Simulation summary

Formula, System, Theory, Remark, Intensity-weighted band center in the harmonic approximation [cm-1]
α-quartz SiO2(0001) with 9.7 geminal SiOH/nm², "band of the antisymmetric Hf-Cl stretch of Cl bonded to Hf (2 modes per cell) at the reacting site after the step O-H* + HfCl4 → O-HfCl3* + HCl, lateral cell size 1.4 nm²", PBEsol, "such values missed their lab check in r2SCAN+rVV10; the product may have lower forms; less sure, as it couples to atoms that were held", 369